NiCoS2 [P-4m2] by rVV10+SOC -> density of electronic states g(E) within roughly 0.4 eV on either side of the Fermi level 1.033 states/eV per atom, largest local magnetic moment (spin contribution) 1.267 Bohr magnetons, maximum absolute local orbital moment 0.043 Bohr magnetons
Sn2ZrSe5Te [Cm] by r²SCAN+D3(BJ) -> density of electronic states g(E) within roughly 0.4 eV on either side of the Fermi level 0.172 states/eV per atom, ω_max(Γ) of the simulation cell 241.3 1/cm
PtPdTe3Se [Cm] by rev-vdW-DF2 -> density of electronic states g(E) within roughly 0.4 eV on either side of the Fermi level 0.459 states/eV per atom
SnGe5P6 [Cm], at 1.5 GPa by r²SCAN -> density of electronic states g(E) within roughly 0.4 eV on either side of the Fermi level 0.063 states/eV per atom
TiVRu2 [P4/mmm] by AM05 -> density of electronic states g(E) within roughly 0.4 eV on either side of the Fermi level 1.209 states/eV per atom
NbCo [Pmma] by r²SCAN+rVV10 -> density of electronic states g(E) within roughly 0.4 eV on either side of the Fermi level 0.997 states/eV per atom
cobalt distannide (CoSn2) [I4/mcm] by r²SCAN -> density of electronic states g(E) within roughly 0.4 eV on either side of the Fermi level 0.500 states/eV per atom, ω_max(Γ) of the simulation cell 225.7 1/cm
WMo2CoRu [Fmm2] by r²SCAN+rVV10 -> density of electronic states g(E) within roughly 0.4 eV on either side of the Fermi level 0.975 states/eV per atom
Cd2AuAg6Zn3 [C2/m] by PBEsol -> density of electronic states g(E) within roughly 0.4 eV on either side of the Fermi level 0.271 states/eV per atom, ω_max(Γ) of the simulation cell 183.6 1/cm, AuAg2Zn–CdAg2Zn mixing energy (P4/mmm endmembers as reference) 4.500 meV atom⁻¹
Pt3Ag [C2/m] by LDA -> density of electronic states g(E) within roughly 0.4 eV on either side of the Fermi level 1.136 states/eV per atom
CoRhSi4 [I422] by MS2 -> density of electronic states g(E) within roughly 0.4 eV on either side of the Fermi level 0.327 states/eV per atom
CuAuF4 [C2/m] by vdW-DF2 -> density of electronic states g(E) within roughly 0.4 eV on either side of the Fermi level 0.527 states/eV per atom, electron spin polarization in an energy window around E_F -0.04 %, largest local magnetic moment (spin contribution) 0.064 Bohr magnetons
Au4Si [I-42m] by WC -> density of electronic states g(E) within roughly 0.4 eV on either side of the Fermi level 0.149 states/eV per atom
CoNi3Ga4Ge4 [I-42m], -3.6% uniaxial strain along [110], other dimensions held by PBEsol -> density of electronic states g(E) within roughly 0.4 eV on either side of the Fermi level 0.466 states/eV per atom, strain energy 12.06 meV atom⁻¹, uniaxial stress (tension positive) -7.799 GPa
Mg6ZnCd3 [Cm] by PBEsol (remark: doubtful: it relaxed to a cell whose proportions differ from the given one's by over 8%) -> density of electronic states g(E) within roughly 0.4 eV on either side of the Fermi level 0.331 states/eV per atom, ω_max(Γ) of the simulation cell 288.9 1/cm, Mg3Zn2–Mg3Cd2 mixing energy (Immm endmembers as reference) 6.692 meV atom⁻¹
V2HfWS8 [Pmm2], on the lattice of V2TiWS8 by LDA -> density of electronic states g(E) within roughly 0.4 eV on either side of the Fermi level 0.546 states/eV per atom, electron spin polarization in an energy window around E_F 5.57 %, largest local magnetic moment (spin contribution) 0.520 Bohr magnetons